* Hg2ZnSe3 [Cc]: GW (G0W0 from HSE06) computed band gap 0.8 eV
* Rb2Zn(SeO3)2 [R-3m, no. 166]: HSE computed band gap 5.9 eV
* Li2NpPuF8 [I-4, no. 82]: HSE computed band gap 2.9 eV
* Tl3PbCd2F9 [P-3m1]: HSE computed band gap 4.4 eV
* AuSn2Te [R3m, no. 160]: r²SCAN+rVV10 computed band gap 0.0 eV
* Gd2C2BrCl [Cm, no. 8]: HSE computed band gap 0.0 eV
* FrMg4Bi2Sb [P4/mmm, no. 123]: HSE computed band gap 1.3 eV
* Mg9In2Sn [P4/mmm, no. 123]: r²SCAN computed band gap 0.0 eV
* CdICl2 [P-1, no. 2]: HSE computed band gap 1.5 eV
* Tl4Dy3YS8 [R-3m]: HSE (remark: 4f levels left out) computed band gap 2.0 eV
* Tl3Tm3US8 [R-3m]: HSE (remark: 4f levels left out) computed band gap 2.1 eV
* Fe2(SO4)3 [R-3, no. 148]: HSE computed band gap 3.7 eV
* Pr4Ga2O9 [P21/c]: HSE (remark: 4f levels left out) computed band gap 5.2 eV
* LaCuPuS4 [P-1, no. 2]: HSE computed band gap 1.2 eV
* Sc2HfS4 [Cmmm, no. 65]: r²SCAN computed band gap 0.0 eV
* RuRhAlSi [F-43m]: HSE computed band gap 0.0 eV